a-InGaZnO (In:Ga:Zn = 4:2:3), O atom (neighbours Ga at 1.94 Å (which has 3 O), Zn at 2.03 Å (4 O), In at 2.19 Å (5 O), In at 2.25 Å (6 O); 3.37 Å from the defect) at an O vacancy holding one H (charge -1; as H on metal; the missing O was bonded to 1 In, 1 Ga and 2 Zn; nearest metals Zn at 1.6 Å, Ga at 1.7 Å, Zn at 2.0 Å, In at 2.6 Å and Zn at 3.2 Å) by HSE06 ΔSCF on r2SCAN geometries (remark: not checked against measurements; a learned potential made the glass; it may ionize in a larger cell; metals trap two of the electrons, and in HSE06 such forms are almost never as stable as charge +1; without the cell's charged background, about 0.2 eV higher per unit of positive charge) -> ΔE_B(O 1s) with respect to the pristine-film O average 0.10 eV
amorphous HfO2 film on amorphous InGaZn4O7, O atom (bonded to 3 Zn at 1.98 to 2.01 Å and 1 In at 2.22 Å; 3.4 Å from the defect's centre; 3.3 Å into the amorphous InGaZn4O7 from the interface) at an O vacancy with added N (charge -1; 0.9 Å into the amorphous InGaZn4O7 from the interface) in a stack by HSE06 ΔSCF (remark: atoms' shifts narrowly missed their lab check; one small model of the interface) -> ΔE_B(O 1s) referenced to the average line position inside the a-InGaZn4O7 layer without the defect -0.27 eV
In-Ga-O in the amorphous phase (In:Ga at. ratio 3:1), O atom (neighbours Ga at 1.91 Å (which has 4 O), In at 2.25 Å (5 O), In at 2.26 Å (5 O), In at 2.53 Å (6 O); 3.18 Å from the defect) at an O vacancy (charge +2; the missing O was bonded to 2 In and 2 Ga; nearest metals Ga at 2.3 Å, In at 2.3 Å, Ga at 2.4 Å, In at 2.6 Å and Ga at 3.4 Å) by HSE06 ΔSCF on r2SCAN geometries (remark: not checked against measurements; a learned potential made the glass; includes a lasting rearrangement of the glass; without the cell's charged background, about 0.2 eV higher per unit of positive charge) -> ΔE_B(O 1s) with respect to the pristine-film O average 0.81 eV
a-Al2O3/(-201) β-Ga2O3 heterostructure, O atom (bonded to 3 Al at 1.78 to 1.93 Å; 2.3 Å from the defect's centre; 4.6 Å into the amorphous Al2O3 from the other interface) at an O vacancy (charge 0; 5.4 Å into the amorphous Al2O3 from the interface) in a stack by r2SCAN ΔSCF on HSE06 geometries (remark: atoms' shifts narrowly missed their lab check; one small model of the interface; the glass has partly ordered) -> O 1s BE shift vs. the same atom without the defect -0.52 eV
ordered Hf0.5Zr0.5O2 (Pc), substitutional yttrium impurity at the hafnium site next to a substitutional titanium impurity at the hafnium site, polar orthorhombic phase, Hf and Zr in alternate (001) planes, charge -1, atom: O with 1 Ti at 1.82 Å, 1 Zr at 2.24 Å and 1 Y at 2.34 Å, 1.8 Å from the defect by HSE06 ΔSCF on r2SCAN geometries (remark: such values missed their lab check) -> ΔE_B(O 1s) relative to the same site in the perfect lattice -0.17 eV, ΔE_B(O 1s) relative to the perfect-crystal O site average -0.41 eV
orthorhombic Hf0.5Zr0.5O2(100) on amorphous SiO2, O atom (bonded to 1 Si at 1.63 Å, 1 Zr at 2.05 Å and 1 Hf at 2.77 Å; 4.1 Å from the defect's centre; at the interface) at an O vacancy with added 2 H (charge 0; 0.3 Å into the amorphous SiO2 from the interface) in a stack by PBEsol ΔSCF on HSE06 geometries (remark: atoms' shifts narrowly missed their lab check; one small model of the interface; the alloy is an ordered stand-in; atoms move off their sites) -> O 1s BE shift vs. the same atom without the defect -0.04 eV, O 1s chemical shift due to initial-state effects, relative to the same atom in the defect-free system 0.00 eV, final-state contribution to the O 1s core-level shift relative to the same atom without the defect -0.04 eV
hydroxylated hexagonal La2O3(0001), with 10.0 OH per nm², O atom (in C6H17HfN2O; bonded to H and Hf, and to La of the surface; accepting an H bond from O) of the adsorbed product of the step O-Hf(NEtMe)3* + H2O → O-Hf(NEtMe)2(OH)* + HNEtMe (earlier: Hf(NEtMe)4 binds at O-H and loses NEtMe as HNEtMe), coverage 0.83 per nm² by PBEsol ΔSCF on r2SCAN+rVV10 geometries (remark: its lab check passed, but had no case like this; one of several forms of this termination; the surface is metastable, as it has a lower form; the substrate's O line converged slowly; the product may have lower forms; a little less sure, as it converged slowly) -> ΔBE(O 1s) vs. the substrate peak 2.54 eV
Ru(0001), with a full layer of H in fcc hollows, O atom (in a molecule with no bond to the surface; bonded to C) of intact adsorbed benzaldehyde, coverage 0.99 per nm² by PBEsol ΔSCF on r2SCAN+rVV10 geometries (remark: not checked against measurements; a charge-transfer final state, so the main line may lie higher) -> core-level O 1s binding-energy shift (relative to O bonded to C in gaseous benzaldehyde, after adding the adsorbate-free surface's work function) -1.86 eV